* Hf3TiO8 (P2/m): r²SCAN V/N 11.9 Å^3/atom